Formula & Symmetry & System & Theory & Computed bandgap energy [eV] \\
\hline
ordered Zr0.25Ti0.75O2 & #21 & biaxially strained by +2.4% in the (010) plane & HSE03 & 3.3 \\
ordered Hf0.25Ti0.75S2 & #121 & - & AM05 & 0.3 \\
PbI2 & - & two-dimensional structure & optB88-vdW & 2.6 \\
AuBiCl4 & #65 & - & revTPSS & 1.0 \\